First-principles data

the transition state of the gas-phase ligand exchange MoOF4 + BCl3 → MoOClF3 + BCl2F, singlet path, step 2 of 2 by ωB97X-D3(BJ) -> Mo-F bond length (bond that breaks during the reaction) 2.33 Å, Mayer bond order for the molybdenum–fluorine bond that undergoes cleavage in the reaction 0.20, B-Cl bond length (bond that breaks during the reaction) 2.42 Å, Mayer bond order for the boron–chlorine bond that undergoes cleavage in the reaction 0.32, molybdenum–chlorine distance for the bond that the reaction forms 2.43 Å, Mo-Cl Mayer bond order (bond formed by the reaction) 0.81
gas-phase TS connecting MoOF$_{4}$ + CH$_{3}$CH(CH$_{3}$)OH with MoO(CH$_{3}$CH(CH$_{3}$)O)F$_{3}$ + HF by protolysis, singlet path by ωB97X-D3(BJ) -> Mo-F distance (breaking bond) 2.21 Å, Mo–F Mayer BO (bond being broken) 0.42, H-O distance (breaking bond) 1.18 Å, H–O Mayer BO (bond being broken) 0.49, incipient Mo–O bond distance 2.02 Å, MBO of the forming Mo–O bond 0.67